Computed values

Formula & Case & Method & Remark & Uptake-rate ratio of hydrogen-passivated silicon to SiO$_{2}$ at 150 °C (log10 scale) & Uptake-rate ratio of hydrogen-passivated silicon to SiO$_{2}$ at 250 °C (log10 scale) & Uptake-rate ratio of hydrogen-passivated silicon to SiO$_{2}$ at 350 °C (log10 scale) \\
\hline
2×1 reconstruction of Si(100) saturated with one H per dimer atom, compared against amorphous SiO$_{2}$ carrying 4.1 OH per nm² & initial uptake of bis(cyclopentadienyl)ruthenium with no inhibitor, precursor supplied at 10 Pa & transition-state theory on r²SCAN+rVV10 (no better than guessing on published processes) & this method missed its lab check on sticking probabilities; first steps on ideal surfaces, not a film's selectivity; one patch of a glass that a learned potential made; the slab has a lower form; this approach missed its lab check on selectivity & -1.9 & -1.8 & -2.0 \\